Simulation summary

BaZr4(PO4)6 (space group R-3), holes; r²SCAN with spin–orbit coupling (remark: The holes are so heavy that they may hop rather than move in bands, which the calculation assumes); maximum power factor per unit relaxation time (PF/τ) at 300 K 4.5 ×10¹⁰ W/(m K² s); maximum power factor per unit relaxation time (PF/τ) at 600 K 5.3 ×10¹⁰ W/(m K² s); maximum power factor per unit relaxation time (PF/τ) at 900 K 5.9 ×10¹⁰ W/(m K² s)
Cd(CH4N2S)2(SCN)2 (space group P-1), holes; r²SCAN with spin–orbit coupling (remark: The holes are so heavy that they may hop rather than move in bands, which the calculation assumes); maximum power factor per unit relaxation time (PF/τ) at 300 K 11 ×10¹⁰ W/(m K² s); maximum power factor per unit relaxation time (PF/τ) at 900 K 17 ×10¹⁰ W/(m K² s)
tetragonal Ag3 Sb1 Se4 (space group I-42m), hole-type charge carriers; HSE06 with spin–orbit coupling; maximum power factor per unit relaxation time (PF/τ) at 300 K 10 ×10¹⁰ W/(m K² s); maximum power factor per unit relaxation time (PF/τ) at 600 K 36 ×10¹⁰ W/(m K² s); maximum power factor per unit relaxation time (PF/τ) at 900 K 61 ×10¹⁰ W/(m K² s)
monoclinic P14 Sr3 (space group P21/c), hole-type charge carriers; r²SCAN with spin–orbit coupling; maximum power factor per unit relaxation time (PF/τ) at 600 K 21 ×10¹⁰ W/(m K² s)
trigonal Bi4 Se7 Si1 (space group P-3m1), n-type carriers; HSE06 with spin–orbit coupling; peak relaxation-time-normalized power factor at 900 K with S at least 100 μV K⁻¹ in absolute value 10 ×10¹⁰ W/(m K² s)
tetragonal O19 Sc2 Zr8 (space group P-4m2), n-type carriers; HSE06 with spin–orbit coupling; maximum power factor per unit relaxation time (PF/τ) at 300 K 2.3 ×10¹⁰ W/(m K² s); maximum power factor per unit relaxation time (PF/τ) at 600 K 4.6 ×10¹⁰ W/(m K² s); maximum power factor per unit relaxation time (PF/τ) at 900 K 6.7 ×10¹⁰ W/(m K² s)
orthorhombic Ag2 Ge1 Hg1 O4 (space group Fmm2), hole-type charge carriers; HSE06 with spin–orbit coupling; maximum power factor per unit relaxation time (PF/τ) at 300 K 13 ×10¹⁰ W/(m K² s); maximum power factor per unit relaxation time (PF/τ) at 600 K 21 ×10¹⁰ W/(m K² s); maximum power factor per unit relaxation time (PF/τ) at 900 K 23 ×10¹⁰ W/(m K² s)
triclinic Ba3 Bi2 O6 (space group P-1), hole-type charge carriers; HSE06 with spin–orbit coupling (remark: The holes are so heavy that they may hop rather than move in bands, which the calculation assumes); maximum power factor per unit relaxation time (PF/τ) at 600 K 3.9 ×10¹⁰ W/(m K² s); maximum power factor per unit relaxation time (PF/τ) at 900 K 4.4 ×10¹⁰ W/(m K² s)
β-Na2S2 (space group P63/mmc), n-type carriers; r²SCAN with spin–orbit coupling; maximum power factor per unit relaxation time (PF/τ) at 600 K 8.8 ×10¹⁰ W/(m K² s)
monoclinic ordered Ba1.5Sr0.5MgSi2O7 (space group Cm), hole-type charge carriers; HSE06 with spin–orbit coupling (remark: The holes are so heavy that they may hop rather than move in bands, which the calculation assumes); maximum power factor per unit relaxation time (PF/τ) at 600 K 13 ×10¹⁰ W/(m K² s); maximum power factor per unit relaxation time (PF/τ) at 900 K 12 ×10¹⁰ W/(m K² s)
orthorhombic As2 Fe1 (space group Pnnm), hole-type charge carriers; HSE06 with spin–orbit coupling; peak relaxation-time-normalized power factor at 300 K with S at least 100 μV K⁻¹ in absolute value 24 ×10¹⁰ W/(m K² s)
CuAu-ordered CuInSe2, hole-type charge carriers; HSE06 with spin–orbit coupling; peak relaxation-time-normalized power factor at 300 K with S at least 100 μV K⁻¹ in absolute value 6.6 ×10¹⁰ W/(m K² s)
cubic Al1 Co1 Ru1 Ti1 (space group F-43m), hole-type charge carriers; HSE06 with spin–orbit coupling; maximum power factor per unit relaxation time (PF/τ) at 300 K 10 ×10¹⁰ W/(m K² s); maximum power factor per unit relaxation time (PF/τ) at 600 K 29 ×10¹⁰ W/(m K² s); maximum power factor per unit relaxation time (PF/τ) at 900 K 60 ×10¹⁰ W/(m K² s)
orthorhombic La2 S5 Sn1 Zn1 (space group Cmc21), hole-type charge carriers; r²SCAN with spin–orbit coupling (remark: The undoped crystal's own electrons and holes change the coefficient by 10 μV/K or more up to 10¹⁹ per cm³ at 900 K, and the second set's often at heavier doping and lower temperature too. Those values hang on the gap, and on giving electrons and holes the same relaxation time. r2SCAN usually makes a gap too narrow. HSE06 gives these bands a gap of 1.09 eV); maximum power factor per unit relaxation time (PF/τ) at 900 K 31 ×10¹⁰ W/(m K² s)
monoclinic Au1 P1 Sr2 (space group P21/m), hole-type charge carriers; HSE06 with spin–orbit coupling; maximum power factor per unit relaxation time (PF/τ) at 300 K 15 ×10¹⁰ W/(m K² s); maximum power factor per unit relaxation time (PF/τ) at 600 K 41 ×10¹⁰ W/(m K² s); maximum power factor per unit relaxation time (PF/τ) at 900 K 59 ×10¹⁰ W/(m K² s)
quartz-type BPO4 (space group P3121), holes; r²SCAN with spin–orbit coupling; maximum power factor per unit relaxation time (PF/τ) at 600 K 28 ×10¹⁰ W/(m K² s); maximum power factor per unit relaxation time (PF/τ) at 900 K 29 ×10¹⁰ W/(m K² s)